1. A-type La₂O₃, Sb dopant on a La site: r²SCAN d_min(Sb–O), q = +2 2.01 Å, Δr(Sb) from the lattice site, q = +2 0.23 Å, d_min(Sb–O), q = 0 2.06 Å, Δr(Sb) from the lattice site, q = 0 0.20 Å
2. a-Al₂O₃ with an OH site density of 7.2 sites/nm², reaction MoCl5 → MoCl4* + Cl* at a full inhibitor layer of CF3C2H4SH (bound by CF3C2H4SH + OH* → C3H4SF3* + H2O; 2.7 per nm²), 1.11 nm² slab cell, gas phase at 10 Pa: transition-state theory on HSE06-D3(BJ)//r²SCAN+rVV10 (remark: not checked against measurements; from a constrained structure, not a true saddle; one patch of a glass that a learned potential made; the slab has a lower form; with estimated vibrations) log k (base 10, k in s⁻¹) for the surface reaction from the adsorbed state at 400 °C 1.3
3. a-SiO₂ with an OH site density of 4.1 sites/nm², reaction Mo(cht)(CO)3 → Mo(cht)(CO)2* + CO (Mo(cht)(CO)3 = tricarbonyl(cycloheptatriene)molybdenum) at a full inhibitor layer of acetic acid (bound by AcOH + OH* → C2H3O2* + H2O; 3.4 per nm²), less one molecule per cell,, 1.45 nm² supercell: HSE06-D3(BJ)//r²SCAN+rVV10 (remark: not checked against measurements; from a constrained structure, not a true saddle; one patch of a glass that a learned potential made; the slab has a lower form) transition-state energy referenced to the reactants at infinite separation 1.49 eV, barrier height measured from the adsorbed state 2.34 eV, transition-state destabilization by the inhibitor (positive if raised), inhibited minus uninhibited surface at their respective best sites 0.92 eV
4. the gas-phase abstraction RhCl(PF3)2 + SiCl3 → Rh(PF3)2 + SiCl4: CCSD(T)//ωB97X-D3(BJ) (remark: the same calculation in ωB97M-V missed its lab check on transition metals' reaction enthalpies) reaction enthalpy ΔHr (298 K) -89.8 kJ/mol
5. gas-phase dissociative electron attachment e⁻ + HfMe(OMe) → Hf(OMe) + CH3⁻: CCSD(T)//ωB97X-D3(BJ) (remark: not checked against measurements) thermochemical reaction threshold ΔE(0 K) 2.87 eV
6. amorphous Si3N4 with 4.3 NH2 and 4.3 NH per nm², reaction [C4H10N]H* + Ru(EtCp)2 → [C4H10N]Ru(EtCp)* + EtCpH (Ru(EtCp)2 = bis(ethylcyclopentadienyl)ruthenium) at a full inhibitor layer of butylamine (bound by BuNH2 → C4H11N*; 1.7 per nm²), less one molecule per cell,, 1.16 nm² cell, gas at 10 Pa: transition-state theory on r²SCAN+rVV10 (remark: not checked against measurements; from a constrained structure, not a true saddle; its edge-sharing tetrahedra may be unusually reactive; one patch of a glass that a learned potential made; the final products' energy is unknown; the slab has a lower form; with estimated vibrations) log10 of the net rate per site in s⁻¹ at 150 °C, for this reaction in the absence of competing ones -46.6, log10 of the net rate per site in s⁻¹ at 250 °C, for this reaction in the absence of competing ones -38.0, log10 of the net rate per site in s⁻¹ at 350 °C, for this reaction in the absence of competing ones -32.1
7. amorphous InGaZnO4 of low density (5.24 g/cm³), O atom (bonded to 1 In and 2 Zn; 3.63 Å from the defect) at an O vacancy (charge 0; the missing O was bonded to 2 Ga and 1 Zn; nearest metals Ga at 1.7 Å, Ga at 1.8 Å, Zn at 1.9 Å, Zn at 2.9 Å and Zn at 3.6 Å): r²SCAN (remark: such values missed their lab check; a learned potential made the glass) NQCC C_Q for ¹⁷O 4.00 MHz, quadrupolar asymmetry 0.67
8. an N vacancy in a stack of amorphous Al2O3 between TiN(001) electrodes, 4.2 Å inside the electrode from interface 1, at a site bonded to 6 Ti, 8.6×10¹³ per cm²: r²SCAN (remark: one site in one model) shortest distance across the vacancy, Ti-Ti 3.05 Å
9. clean TiN(100), reaction Mo(NMe2)4 → C8H23MoN4* + H* (by C-H scission, on the surface's metal atoms; Mo(NMe2)4 = tetrakis(dimethylamido)molybdenum), 1.16 nm² supercell: rev-vdW-DF2//r²SCAN+rVV10 (remark: not checked against measurements; other bonds change too) energy change of reaction from isolated reactants to adsorbed products -3.09 eV
10. diamond cubic Si (space group Fd3̄m), substitutional Ni impurity, charge -1, spin 1/2, about Cs symmetry, nucleus: Si with 4 Si at 2.35 to 2.40 Å, 3.64 Å from the atom with the most spin, mean of 4 alike: HSE06 (remark: not the lowest state that a search found; the ground state is unsure) Voronoi atomic spin population ρ 0.016 electrons, atomic s spin population ρs (PAW sphere) 0.002 electrons, p-orbital spin population in the atom's PAW sphere 0.006 electrons
11. thermal-mode ALD Mo on Mo(110) (precursor: MoCl₅, co-reactant: Si₂H₆), doses: 10 Pa for 2 s then 100 Pa for 10 s, with 5 s purges: a mean-field microkinetic model on RPBE//rev-vdW-DF2 (worse than guessing on published processes) (remark: this model missed its lab check; some by-products' volatility is assumed) ALD window start temperature (temperature scan 50 to 400 °C) 375 °C, highest temperature of the ALD window, scanned from 50 to 400 °C 375 °C
12. wet-chemical oxidation of the Si-H bond in SiF₃-H with an aqueous H₂O₂ solution, reactants plus 3 explicit H2O, etchant conc. 1 M, multistep oxidative route: DLPNO-CCSD(T)/CBS//B3LYP-D4 plus ωB97M-V/SMD solvation (remark: this method missed its lab check; the change with temperature is unreliable) decadic logarithm of the Eyring–Polanyi rate per bond in s⁻¹ at 80 °C with etchant at 1 mol dm⁻³ -0.3
13. asymmetric 41.0° grain boundary (1 -11 7)/(3 -3 1) (Σ57) in L12 Al3Sc: GGA-PBEsol (remark: not checked against measurements) GB energy 1.16 J m⁻²
14. Ir(111)-(2×2) with 0.25 ML of O in fcc sites, C atom (bonded to 3 H and N; one of 8 alike) of intact adsorbed Zr(NMe2)4, adsorbed at a surface density of 0.98 × 10¹⁴ per cm²: r²SCAN ΔSCF on r²SCAN+rVV10 geometries (remark: not checked against measurements) C 1s core-level shift (CLS) referenced to C bonded to 3 H and N in a free Zr(NMe2)4 molecule, with the adsorbate-free substrate's work function added -0.74 eV, initial-state part of the C 1s shift (relative to C bonded to 3 H and N in gaseous Zr(NMe2)4, after adding the adsorbate-free surface's work function) 1.37 eV, final-state (screening) part of the C 1s shift (relative to C bonded to 3 H and N in gaseous Zr(NMe2)4, after adding the adsorbate-free surface's work function) -2.11 eV
15. clean (0001) surface of cobalt, reaction CoCp2 → Co(C5H5)* + C5H5* (CoCp2 = bis(cyclopentadienyl)cobalt) at a full inhibitor layer of bis(dimethylamino)dimethylsilane (bound by SiMe2(NMe2)2 → SiC6H17N2* + ½ H2; 0.7 per nm²), 1.47 nm² supercell: r²SCAN+rVV10 (remark: not checked against measurements; from a constrained structure, not a true saddle; the inhibitors move aside, over an unknown barrier) transition-state energy referenced to the reactants at infinite separation -0.19 eV, barrier height measured from the adsorbed state 0.82 eV, transition-state destabilization by the inhibitor (positive if raised), inhibited minus uninhibited surface at their respective best sites 0.99 eV
16. perovskite polymorph of SrTiO₃, (001) film clamped to the lattice of SrNbO3, space group Ima2, pseudocubic axes a ≤ b: r²SCAN+rVV10 (remark: this method missed its lab check; the cell is polar, so this may be a frozen ferroelectric's response; r2SCAN+rVV10 missed a lab check of how strain shifts anatase's soft mode; omits the quantum motion that keeps real SrTiO3 non-polar) soft-mode frequency along the a axis 69 cm-1, frequency of the soft mode polarized along b 69 cm-1, polar soft-mode frequency ωSM along c 151 cm-1, soft-mode fraction of the ionic dielectric constant along a 0.20, Δε_soft/ε_ion along b 0.20, soft-mode fraction of the ionic dielectric constant along c 0.27